Computed values

| crystal | case | functional | remark | core-level Cu 2p3/2 binding-energy shift (relative to the substrate's own line) [eV] |
|---|---|---|---|---|
| bare Cu2O(111) | surface Cu atom (bonded to O; 3.0 Å below the adsorbate-free surface's top heavy atom; one of 3 alike) beside reacted GaEt3 (split into C4H10Ga (on O) and C2H5CuO (with CuO from the slab, with no bond to the surface)), coverage 0.81 per nm² | HSE06 ΔSCF on r2SCAN+rVV10 geometries | its lab check passed, but had no case like this; another termination may be more stable; the surface is metastable, as it has a lower form; includes a rearrangement of the slab; other products may be lower; less sure for a transition metal in a compound | -0.03 |